DFT results

| formula | symmetry | case | functional | remark | calculated band gap [eV] |
|---|---|---|---|---|---|
| Mn4Ir2Rh4Pt2AlGa3 | Fmm2 | - | N12 | - | 0.00 |
| Nb4CrN5 | I4/m | - | PBEsol+DMFT | - | 0.00 |
| TiSnPt2Se8 | Cm | ultrathin sheet, 3 layers | HSE06+D3 | - | 1.08 |
| Cs2ThI6(10-10) surface | P-3m1 | 7.2 Å film | SOGGA | - | 3.22 |
| Fe16IrAu | C2/m | - | HSE | - | 0.00 |
| La2Ni3Ge(11-20) surface | P-6m2 | 4.1 Å film | GGA-PBEsol | - | 0.00 |
| Hf6Re2WPt3 | Cmmm | - | BEEF-vdW | - | 0.00 |
| BeHgZn3Te5(100) surface | Imm2 | 4.3 Å film | r²SCAN | - | 2.01 |
| Nb3MoRu2(010) surface | Cmmm | 13.4 Å film | HISS | - | 0.00 |
| SrB2C2 | - | (100) film, about 8 Å thick ({110} on the underlying tetragonal axes) | HSE | - | 1.27 |
| Sn2Se3Te | Pm | ultrathin sheet, 1 layer | rev-vdW-DF2 | doubtful: the gap is so narrow that the bands may be crossed or inverted | 0.05 |
| ZrFe2Al | Immm | - | GGA-PBEsol | - | 0.00 |
| ScZrZn3(010) surface | Cmcm | 12.7 Å film | SG4 | - | 0.00 |
| TiRu2Ge | - | (110)-oriented film, about 8 Å thick, with Pb for the outermost Ge | MS-PBEl | - | 0.00 |
| TiPd(110) surface | P4/mmm | 9.9 Å film | PBEsol+DMFT | - | 0.00 |
| BaYIn2(110) surface | P4/mmm | 5.5 Å film | HSE | - | 0.00 |